Calculated properties

r2SCAN predicts that VNiPtSi₃ in I2₁2₁2₁, No. 24 (remark: doubtful: the reference from which the result counts may be unsound) has a ΔH_mix relative to VNi₂Si₃ (P-4m2) and VPt₂Si₃ (P-4m2) of 8.218 meV atom⁻¹.